First-principles data

[HISS] hexagonal Ni2W (#191), (10-10) surface, 14.0 Å film (remark: doubtful: it includes the strain energy of another functional's geometry): surface energy σ = 2.82 J m-2
[PET-MAD-S 1.6 (machine-learned potential)] tetragonal BiAgF4 (#109), (100) surface, 11.5 Å film: surface energy σ = 0.28 J m-2
[PET-OMAD-S (machine-learned potential)] FePSe (P21/c), (001) surface, 10.6 Å film: surface energy σ = 0.77 J m-2
[HISS] rhombohedral CrFrSe2 (#166), (11-20) surface, 7.7 Å film (remark: doubtful: it includes the strain energy of another functional's geometry): surface energy σ = 0.34 J m-2
[r²SCAN+SOC] monoclinic In2Nb5 (#12), (100) surface, 5.0 Å film (remark: doubtful: it includes the strain energy of another functional's geometry): surface energy σ = 2.00 J m-2
[HISS] orthorhombic BiSnAu2 (#59), (100) surface, 8.8 Å film (remark: doubtful: it includes the strain energy of another functional's geometry): surface energy σ = 0.65 J m-2
[PBEsol+D3(BJ)] orthorhombic barium zincate (#62), (100) surface, 11.9 Å film (remark: doubtful: it includes the strain energy of another functional's geometry): surface energy σ = 1.56 J m-2
[CHGNet 0.3.0 (machine-learned potential)] VGe2O6 (C2/c), (001) surface, 10.4 Å film: surface energy σ = 0.82 J m-2
[r²SCAN+rVV10] monoclinic PbLiCsSe2 (#12), (110) surface, 8.6 Å film: surface energy σ = 0.31 J m-2
[PBEsol] Mg4PdAu2 (R-3m), (0001) surface, 7.3 Å film: surface energy σ = 0.87 J m-2
[PET-MAD-S 1.6 (machine-learned potential)] tetragonal Zn5Cu4Rh (#123), (101) surface, 11.6 Å film: surface energy σ = 1.74 J m-2
[HSE06] tetragonal AlPd2Zr3 (#123), (110) surface, 8.5 Å film (remark: doubtful: it includes the strain energy of another functional's geometry): surface energy σ = 1.61 J m-2
[PBEsol] Mg2AgAlSe4 (I-42m), (100) surface, 8.9 Å film: surface energy σ = 0.74 J m-2
[mBEEF] hexagonal tin monotelluride (#194), (10-10) surface, 11.2 Å film (remark: doubtful: it includes the strain energy of another functional's geometry): surface energy σ = 0.21 J m-2
[r²SCAN+D3(BJ)-ATM] rhombohedral InTi3S6 (#148), (11-20) surface, 5.8 Å film: surface energy σ = 0.51 J m-2
[vdW-DF-cx] Rb4Au2O (C2/m), (010) surface, 4.3 Å film (remark: doubtful: it includes the strain energy of another functional's geometry): surface energy σ = 0.28 J m-2